Computed values

compound & symmetry & case & method & remark & E$_{vac}$ − E$_C$ (HSE06) [eV] & HSE06 ionization potential of the most stable surface [eV] \\
\hline
Sm2OS2 & P21/c & (011) surface & HSE06, as a correction to r²SCAN & about 0.8 eV more on a face of like energy; 4f levels left out & 2.45 & 5.82 \\
W$_2$AgTmO$_8$(010) surface & No. 13 & - & HSE06, as a correction to r²SCAN & 4f levels left out & 3.67 & 7.02 \\